| Compound | Symmetry | Case | Method | Calculated band gap [eV] | experiment |
|---|---|---|---|---|---|
| hexagonal K3Sb | - | - | GW (G0W0 from PBE) | 0.83 | band gap 1.1 eV (α) |
| GaAlAs2 | P3m1 | +0.75% biaxial strain in the (0001) plane | HSE06@PBE | 1.44 | - |
| InGa3Al2N6 | Cm | - | rSCAN | 2.27 | - |
| SnNF | F-43m | - | HSE06 | 1.30 | - |
| Al1 In1 N2 | P3m1, #156 | - | GW (G0W0 from PBE) | 1.37 | Al0.5In0.5N (alloy, wurtzite, P63mc): optical gap 2.56 eV (film, sputtered on sapphire, degenerate n-type 10^20-10^21 cm-3, Burstein-Moss shifted) |
| Ba2BiTaSe6 | Fm-3m | - | HSE06@PBE | 1.37 | - |
| Ga3 In1 P4 | Cm, #8 | +3.6% (100) biaxial strain | GLLB-SC | 1.35 | - |
| Ge1 N4 Si2 | Pm, #6 | uniaxial strain ε = -2% along [001] | HSE06@PBE | 5.03 | - |